Calculated properties

compound, case, method, remark, result
isolated neutral Fe–Au atom pair, "lowest electronic state found, classical scattering by the repulsive part of the potential, Fe striking Au at rest, by laboratory energy", scalar-relativistic r²SCAN, not checked against measurements, nuclear stopping cross section at 128 eV 193 eV Å²; nuclear stopping cross section at 385 eV 369 eV Å²; nuclear stopping cross section at 1284 eV 706 eV Å²; nuclear stopping cross section at 3851 eV 1180 eV Å²
isolated neutral Sc–Pt atom pair, "lowest electronic state found, classical scattering by the repulsive part of the potential, Sc striking Pt at rest, by laboratory energy", scalar-relativistic r²SCAN, not checked against measurements, nuclear stopping cross section at 123 eV 154 eV Å²; nuclear stopping cross section at 369 eV 302 eV Å²; nuclear stopping cross section at 1230 eV 574 eV Å²; nuclear stopping cross section at 3691 eV 920 eV Å²
isolated neutral Ca–Sb atom pair, "lowest electronic state found, classical scattering by the repulsive part of the potential, Sb striking Ca at rest, by laboratory energy", scalar-relativistic r²SCAN, not checked against measurements, nuclear stopping cross section at 404 eV 724 eV Å²; nuclear stopping cross section at 1211 eV 1280 eV Å²; nuclear stopping cross section at 4038 eV 2160 eV Å²; nuclear stopping cross section at 12114 eV 3230 eV Å²
isolated neutral Mg–Tl atom pair, "lowest electronic state found, classical scattering by the repulsive part of the potential, Mg striking Tl at rest, by laboratory energy", scalar-relativistic r²SCAN, not checked against measurements, nuclear stopping cross section at 112 eV 86.5 eV Å²; nuclear stopping cross section at 336 eV 158 eV Å²; nuclear stopping cross section at 1119 eV 268 eV Å²; nuclear stopping cross section at 3357 eV 402 eV Å²
isolated neutral Br–Lu atom pair, "lowest electronic state found, classical scattering by the repulsive part of the potential, Br striking Lu at rest, by laboratory energy", scalar-relativistic r²SCAN, not checked against measurements, nuclear stopping cross section at 146 eV 308 eV Å²; nuclear stopping cross section at 437 eV 581 eV Å²; nuclear stopping cross section at 1457 eV 1080 eV Å²; nuclear stopping cross section at 4370 eV 1810 eV Å²
isolated neutral K–I atom pair, "lowest electronic state found, classical scattering by the repulsive part of the potential, I striking K at rest, by laboratory energy", scalar-relativistic r²SCAN, not checked against measurements, nuclear stopping cross section at 425 eV 781 eV Å²; nuclear stopping cross section at 1274 eV 1360 eV Å²; nuclear stopping cross section at 4246 eV 2230 eV Å²; nuclear stopping cross section at 12737 eV 3270 eV Å²
isolated neutral B–V atom pair, "lowest electronic state found, classical scattering by the repulsive part of the potential, B striking V at rest, by laboratory energy", scalar-relativistic r²SCAN, not checked against measurements, nuclear stopping cross section at 121 eV 63.0 eV Å²; nuclear stopping cross section at 364 eV 106 eV Å²; nuclear stopping cross section at 1212 eV 148 eV Å²; nuclear stopping cross section at 3637 eV 174 eV Å²
isolated neutral N–Cs atom pair, "lowest electronic state found, classical scattering by the repulsive part of the potential, Cs striking N at rest, by laboratory energy", scalar-relativistic r²SCAN, not checked against measurements, nuclear stopping cross section at 1049 eV 566 eV Å²; nuclear stopping cross section at 3147 eV 1000 eV Å²; nuclear stopping cross section at 10489 eV 1580 eV Å²; nuclear stopping cross section at 31466 eV 2120 eV Å²